Computed values

When an O atom (bonded to 3 In; 2.87 Å from the defect) at interstitial H (charge -1; as a hydroxyl; nearest metals Zn at 2.3 Å, Ga at 2.3 Å, In at 2.6 Å, In at 2.8 Å and In at 2.8 Å) in low-density amorphous structure of InGaZnO₄ at 4.75 grams per cubic centimetre is calculated with r2SCAN (remark: not checked against measurements; a learned potential made the glass; it may ionize in a larger cell; metals trap two of the electrons, and in HSE06 such forms are almost never as stable as charge +1; includes a lasting rearrangement of the glass; without the cell's charged background, about 0.2 eV higher per unit of positive charge; with the core hole its sign may differ), the O 1s XPS binding energy shift (initial-state approximation) referenced to the mean of all O sites in the defect-free film is -0.08 eV and the initial-state O 1s core-level shift (CLS) from the same atom's binding energy in the pristine structure is -0.63 eV.
When SiMe2(NMe2)2 adsorbed on dried amorphous SiO2, with strained, exposed Si and 1.4 free OH per nm² (coverage 0.69 per nm², intact) is calculated with rev-vdW-DF2//r2SCAN+rVV10 (remark: the same calculation in r2SCAN+rVV10 missed its lab check; one small patch, and a learned potential made the glass; the surface is metastable, as it has a lower form), the E_ads (negative for stable adsorption) is -1.70 eV.